## Br6CsMn3 (I4/mmm)
r2SCAN+U+rVV10 results
density: 3.94 g/cm3

## NaLiV2O4 (C2/m)
r2SCAN+U results
net spin moment: 0.00 μB per atom

## SrSnI4 (C2/m)
r2SCAN+rVV10 results
density: 4.60 g/cm3
E_compound − E_competing phases: 10 meV per atom
atomisation energy per atom: 3.09 eV per atom

## YFeO3 (P63/mmc)
r2SCAN+U results
enthalpy of formation: -2.83 eV per atom

## LaPbSe6Tl (I422)
hybrid DFT (HSE06) results
theoretical energy gap: 0.79 eV

## ZnAl2S4 (I-4)
DFT (PBE) results
enthalpy of formation: -1.02 eV per atom

## H2O2Sr (Pnma)
r2SCAN+rVV10 results
net spin moment: 0.00 μB per atom

## HfN2 (P63/mmc)
hybrid DFT (HSE06) results
theoretical min. direct gap: 2.25 eV